Si0.96875Ge0.03125/Si0.65625Ge0.25Sn0.09375 on Si0.75Ge0.25(001)
functional: HSE06+SOC
conduction band offset of Si0.65625Ge0.25Sn0.09375 with respect to Si0.96875Ge0.03125: 0.191 eV
valence band offset of Si0.96875Ge0.03125 with respect to Si0.65625Ge0.25Sn0.09375: -0.482 eV
computed band gap Eg of Si0.96875Ge0.03125: 0.970 eV
computed band gap Eg of Si0.65625Ge0.25Sn0.09375: 0.678 eV

Al0.75Ga0.25As0.5Sb0.5/Al0.375Ga0.625As0.125Sb0.875 on InP(001)
functional: HSE06+SOC
conduction band offset of Al0.375Ga0.625As0.125Sb0.875 with respect to Al0.75Ga0.25As0.5Sb0.5: -0.0195 eV
valence band offset of Al0.75Ga0.25As0.5Sb0.5 with respect to Al0.375Ga0.625As0.125Sb0.875: -0.556 eV
computed band gap Eg of Al0.75Ga0.25As0.5Sb0.5: 1.56 eV
computed band gap Eg of Al0.375Ga0.625As0.125Sb0.875: 0.982 eV

InAs/In0.1875Al0.5Ga0.3125As0.25Sb0.75 on InP(001)
functional: HSE06+SOC
conduction band offset of In0.1875Al0.5Ga0.3125As0.25Sb0.75 with respect to InAs: 1.16 eV
valence band offset of InAs with respect to In0.1875Al0.5Ga0.3125As0.25Sb0.75: -0.376 eV
computed band gap Eg of InAs: 0.319 eV
computed band gap Eg of In0.1875Al0.5Ga0.3125As0.25Sb0.75: 1.10 eV

AgNbO3/NaSbO3 on NdGaO3(001)
functional: a dielectric-dependent hybrid+SOC
remark: this method failed a lab check: barrier for electrons
conduction band offset of NaSbO3 with respect to AgNbO3: -0.290 eV

AlSb0.8125P0.1875/GaSb on GaSb(001)
functional: HSE06+SOC
conduction band offset of GaSb with respect to AlSb0.8125P0.1875: -0.184 eV
valence band offset of AlSb0.8125P0.1875 with respect to GaSb: -0.534 eV
computed band gap Eg of AlSb0.8125P0.1875: 1.31 eV
computed band gap Eg of GaSb: 0.589 eV

In0.3125Ga0.6875As0.5Sb0.5/InP on InP(001)
functional: HSE06+SOC
conduction band offset of InP with respect to In0.3125Ga0.6875As0.5Sb0.5: -0.0280 eV
valence band offset of In0.3125Ga0.6875As0.5Sb0.5 with respect to InP: 0.944 eV
computed band gap Eg of In0.3125Ga0.6875As0.5Sb0.5: 0.469 eV
computed band gap Eg of InP: 1.38 eV

GaAs/Ge on In0.25Ga0.75As(110)
functional: HSE06+SOC
remark: this method failed a lab check: barrier for electrons
conduction band offset of Ge with respect to GaAs: -0.0319 eV
measured: the interface of GaAs with Ge: conduction band offset = 0.15 eV (in size, 298 K, current-voltage)

InP0.5625As0.4375/Al0.625In0.375As on InAs0.25P0.75(001)
functional: HSE06+SOC
conduction band offset of Al0.625In0.375As with respect to InP0.5625As0.4375: 0.575 eV
valence band offset of InP0.5625As0.4375 with respect to Al0.625In0.375As: 0.0468 eV
computed band gap Eg of InP0.5625As0.4375: 0.887 eV
computed band gap Eg of Al0.625In0.375As: 1.51 eV

Ga0.25In0.75As/In0.1875Al0.8125As0.625Sb0.375 on In0.625Ga0.375As(001)
functional: HSE06+SOC
conduction band offset of In0.1875Al0.8125As0.625Sb0.375 with respect to Ga0.25In0.75As: 1.12 eV
valence band offset of Ga0.25In0.75As with respect to In0.1875Al0.8125As0.625Sb0.375: 0.0468 eV
computed band gap Eg of Ga0.25In0.75As: 0.438 eV
computed band gap Eg of In0.1875Al0.8125As0.625Sb0.375: 1.60 eV

GaSb0.8125As0.1875/Al0.875In0.125As on In0.375Al0.625As(001)
functional: HSE06+SOC
conduction band offset of Al0.875In0.125As with respect to GaSb0.8125As0.1875: -0.0822 eV
valence band offset of GaSb0.8125As0.1875 with respect to Al0.875In0.125As: 1.19 eV
computed band gap Eg of GaSb0.8125As0.1875: 0.673 eV
computed band gap Eg of Al0.875In0.125As: 1.78 eV

Hg0.6875Zn0.1875Cd0.125S0.1875Te0.8125/Hg0.375Cd0.625Se0.5625Te0.4375 on CdTe(001)
functional: HSE06+SOC
conduction band offset of Hg0.375Cd0.625Se0.5625Te0.4375 with respect to Hg0.6875Zn0.1875Cd0.125S0.1875Te0.8125: 0.0610 eV
valence band offset of Hg0.6875Zn0.1875Cd0.125S0.1875Te0.8125 with respect to Hg0.375Cd0.625Se0.5625Te0.4375: 0.228 eV
computed band gap Eg of Hg0.6875Zn0.1875Cd0.125S0.1875Te0.8125: 0.127 eV
computed band gap Eg of Hg0.375Cd0.625Se0.5625Te0.4375: 0.416 eV

Cd0.5625Zn0.4375Se/Zn0.25Mg0.75Se0.75Te0.25 on InP(001)
functional: HSE06+SOC
conduction band offset of Zn0.25Mg0.75Se0.75Te0.25 with respect to Cd0.5625Zn0.4375Se: 0.861 eV
valence band offset of Cd0.5625Zn0.4375Se with respect to Zn0.25Mg0.75Se0.75Te0.25: 0.0629 eV
computed band gap Eg of Cd0.5625Zn0.4375Se: 1.68 eV
computed band gap Eg of Zn0.25Mg0.75Se0.75Te0.25: 2.61 eV

Ga0.625In0.375As/Al0.3125In0.6875P on In0.25Ga0.75As(110)
functional: HSE06+SOC
conduction band offset of Al0.3125In0.6875P with respect to Ga0.625In0.375As: 0.596 eV
valence band offset of Ga0.625In0.375As with respect to Al0.3125In0.6875P: 0.686 eV
computed band gap Eg of Ga0.625In0.375As: 0.800 eV
computed band gap Eg of Al0.3125In0.6875P: 2.08 eV

GaSb0.625P0.375/In0.1875Ga0.8125P0.5Sb0.5 on GaAs(001)
functional: HSE06+SOC
conduction band offset of In0.1875Ga0.8125P0.5Sb0.5 with respect to GaSb0.625P0.375: 0.0299 eV
valence band offset of GaSb0.625P0.375 with respect to In0.1875Ga0.8125P0.5Sb0.5: 0.157 eV
computed band gap Eg of GaSb0.625P0.375: 0.919 eV
computed band gap Eg of In0.1875Ga0.8125P0.5Sb0.5: 1.11 eV

In0.125Ga0.875As0.1875Sb0.8125/Ga0.8125Al0.1875Sb on GaSb(001)
functional: HSE06+SOC
conduction band offset of Ga0.8125Al0.1875Sb with respect to In0.125Ga0.875As0.1875Sb0.8125: 0.420 eV
valence band offset of In0.125Ga0.875As0.1875Sb0.8125 with respect to Ga0.8125Al0.1875Sb: 0.0249 eV
computed band gap Eg of In0.125Ga0.875As0.1875Sb0.8125: 0.355 eV
computed band gap Eg of Ga0.8125Al0.1875Sb: 0.800 eV

AlAs0.875P0.125/ZnSe0.9375Te0.0625 on ZnSe0.9375Te0.0625(110)
functional: HSE06+SOC
remark: this method failed a lab check: barrier for electrons
conduction band offset of ZnSe0.9375Te0.0625 with respect to AlAs0.875P0.125: -0.149 eV

PbTiO3/NaSb0.5Ta0.5O3 on LaAl0.75Ga0.25O3(001)
functional: a dielectric-dependent hybrid+SOC
remark: this method failed a lab check: barrier for electrons
conduction band offset of NaSb0.5Ta0.5O3 with respect to PbTiO3: 1.17 eV

In0.6875Ga0.3125As0.8125P0.1875/Al0.6875In0.3125As on InP(001)
functional: HSE06+SOC
conduction band offset of Al0.6875In0.3125As with respect to In0.6875Ga0.3125As0.8125P0.1875: 0.808 eV
valence band offset of In0.6875Ga0.3125As0.8125P0.1875 with respect to Al0.6875In0.3125As: 0.240 eV
computed band gap Eg of In0.6875Ga0.3125As0.8125P0.1875: 0.660 eV
computed band gap Eg of Al0.6875In0.3125As: 1.71 eV

GaN/Ga0.625Al0.375N on GaN(0001)
functional: HSE06+SOC
conduction band offset of Ga0.625Al0.375N with respect to GaN: 0.416 eV
computed band gap Eg of GaN: 3.22 eV
computed band gap Eg of Ga0.625Al0.375N: 3.88 eV

GaAs0.25Sb0.75/In0.125Al0.875As on InP(001)
functional: HSE06+SOC
conduction band offset of In0.125Al0.875As with respect to GaAs0.25Sb0.75: 0.0460 eV
valence band offset of GaAs0.25Sb0.75 with respect to In0.125Al0.875As: 0.999 eV
computed band gap Eg of GaAs0.25Sb0.75: 0.634 eV
computed band gap Eg of In0.125Al0.875As: 1.68 eV

In0.3125Ga0.6875As0.75Sb0.25/In0.0625Al0.8125Ga0.125As0.625Sb0.375 on InP(001)
functional: HSE06+SOC
conduction band offset of In0.0625Al0.8125Ga0.125As0.625Sb0.375 with respect to In0.3125Ga0.6875As0.75Sb0.25: 0.772 eV
valence band offset of In0.3125Ga0.6875As0.75Sb0.25 with respect to In0.0625Al0.8125Ga0.125As0.625Sb0.375: 0.318 eV
computed band gap Eg of In0.3125Ga0.6875As0.75Sb0.25: 0.495 eV
computed band gap Eg of In0.0625Al0.8125Ga0.125As0.625Sb0.375: 1.58 eV

In0.1875Ga0.8125As0.5625P0.4375/Al0.5Ga0.5As on GaAs(001)
functional: HSE06+SOC
conduction band offset of Al0.5Ga0.5As with respect to In0.1875Ga0.8125As0.5625P0.4375: 0.309 eV
valence band offset of In0.1875Ga0.8125As0.5625P0.4375 with respect to Al0.5Ga0.5As: 0.125 eV
computed band gap Eg of In0.1875Ga0.8125As0.5625P0.4375: 1.52 eV
computed band gap Eg of Al0.5Ga0.5As: 1.96 eV

Ga0.5625In0.4375As/In0.625Ga0.375As0.5P0.5 on In0.375Al0.625As(001)
functional: HSE06+SOC
conduction band offset of In0.625Ga0.375As0.5P0.5 with respect to Ga0.5625In0.4375As: 0.164 eV
valence band offset of Ga0.5625In0.4375As with respect to In0.625Ga0.375As0.5P0.5: 0.209 eV
computed band gap Eg of Ga0.5625In0.4375As: 0.719 eV
computed band gap Eg of In0.625Ga0.375As0.5P0.5: 1.09 eV

In0.75Al0.25As/In0.3125Al0.6875As0.75P0.25 on InP(001)
functional: HSE06+SOC
conduction band offset of In0.3125Al0.6875As0.75P0.25 with respect to In0.75Al0.25As: 0.584 eV
valence band offset of In0.75Al0.25As with respect to In0.3125Al0.6875As0.75P0.25: 0.253 eV
computed band gap Eg of In0.75Al0.25As: 0.878 eV
computed band gap Eg of In0.3125Al0.6875As0.75P0.25: 1.72 eV

In0.5Ga0.5As0.5625P0.4375/In0.3125Al0.25Ga0.4375P on GaAs(001)
functional: HSE06+SOC
conduction band offset of In0.3125Al0.25Ga0.4375P with respect to In0.5Ga0.5As0.5625P0.4375: 0.331 eV
valence band offset of In0.5Ga0.5As0.5625P0.4375 with respect to In0.3125Al0.25Ga0.4375P: 0.451 eV
computed band gap Eg of In0.5Ga0.5As0.5625P0.4375: 1.26 eV
computed band gap Eg of In0.3125Al0.25Ga0.4375P: 2.04 eV

Ga0.9375Al0.0625As/AlP on GaAs(001)
functional: HSE06+SOC
conduction band offset of AlP with respect to Ga0.9375Al0.0625As: -0.375 eV
valence band offset of Ga0.9375Al0.0625As with respect to AlP: 0.887 eV
computed band gap Eg of Ga0.9375Al0.0625As: 1.37 eV
computed band gap Eg of AlP: 1.89 eV

Ga0.75In0.25As/In0.3125Al0.4375Ga0.25As on Ga0.75In0.25As(001)
functional: HSE06+SOC
conduction band offset of In0.3125Al0.4375Ga0.25As with respect to Ga0.75In0.25As: 0.378 eV
valence band offset of Ga0.75In0.25As with respect to In0.3125Al0.4375Ga0.25As: 0.220 eV
computed band gap Eg of Ga0.75In0.25As: 0.883 eV
computed band gap Eg of In0.3125Al0.4375Ga0.25As: 1.48 eV

Ga0.375In0.625As/GaSb0.4375As0.5625 on InP(001)
functional: HSE06+SOC
conduction band offset of GaSb0.4375As0.5625 with respect to Ga0.375In0.625As: 0.472 eV
valence band offset of Ga0.375In0.625As with respect to GaSb0.4375As0.5625: -0.317 eV
computed band gap Eg of Ga0.375In0.625As: 0.536 eV
computed band gap Eg of GaSb0.4375As0.5625: 0.690 eV

β-Ga1.75Al0.25O3/β-Al0.75In0.5Ga0.75O3 on β-Al0.75In0.5Ga0.75O3(001)
functional: a dielectric-dependent hybrid+SOC
conduction band offset of β-Al0.75In0.5Ga0.75O3 with respect to β-Ga1.75Al0.25O3: -0.0204 eV
computed band gap Eg of β-Ga1.75Al0.25O3: 4.95 eV
computed band gap Eg of β-Al0.75In0.5Ga0.75O3: 4.94 eV

ZnTe0.5S0.5/ZnSe on GaAs(001)
functional: HSE06+SOC
conduction band offset of ZnSe with respect to ZnTe0.5S0.5: -0.380 eV
valence band offset of ZnTe0.5S0.5 with respect to ZnSe: 0.544 eV
computed band gap Eg of ZnTe0.5S0.5: 2.15 eV
computed band gap Eg of ZnSe: 2.32 eV

In0.125Ga0.875As0.125Sb0.875/Al0.625In0.375Sb on GaSb(001)
functional: HSE06+SOC
conduction band offset of Al0.625In0.375Sb with respect to In0.125Ga0.875As0.125Sb0.875: 0.650 eV
valence band offset of In0.125Ga0.875As0.125Sb0.875 with respect to Al0.625In0.375Sb: 0.126 eV
computed band gap Eg of In0.125Ga0.875As0.125Sb0.875: 0.404 eV
computed band gap Eg of Al0.625In0.375Sb: 1.18 eV

In0.375Ga0.625As0.3125P0.6875/In0.5Ga0.5As0.1875P0.8125 on GaAs(001)
functional: HSE06+SOC
conduction band offset of In0.5Ga0.5As0.1875P0.8125 with respect to In0.375Ga0.625As0.3125P0.6875: 0.0175 eV
valence band offset of In0.375Ga0.625As0.3125P0.6875 with respect to In0.5Ga0.5As0.1875P0.8125: 0.0658 eV
computed band gap Eg of In0.375Ga0.625As0.3125P0.6875: 1.61 eV
computed band gap Eg of In0.5Ga0.5As0.1875P0.8125: 1.69 eV